First-principles data

## Mo (Im-3m), ordered alloy with Bi on 1 of 16 Mo sites, neutral Mo15Bi cell of symmetry Pm-3m, in tension along [100], other stresses relaxed
PBEsol results
Cauchy stress at 15% tensile strain: 20.5 GPa
Cauchy stress at 17.5% tensile strain: 17.8 GPa

## ruthenium monosilicide (Pm-3m), strained along the (100) plane normal, no lateral cell relaxation
PBEsol results
remark: past the first instability in r2SCAN
Cauchy stress at 30% tensile strain: 46.7 GPa
Cauchy stress at 33% tensile strain: 47.6 GPa
Cauchy stress at 36% tensile strain: 48.3 GPa
Cauchy stress at 39% tensile strain: 48.8 GPa
Cauchy stress at 42% tensile strain: 48.8 GPa
Cauchy stress at 45% tensile strain: 48.6 GPa

## W (Im-3m), ordered alloy with Bi on 1 of 16 W sites, neutral W15Bi cell of symmetry Pm-3m, in tension along [100], other stresses relaxed
r2SCAN results
Cauchy stress at 15% tensile strain: 23.2 GPa
Cauchy stress at 17.5% tensile strain: 23.0 GPa
Cauchy stress at 20% tensile strain: 20.4 GPa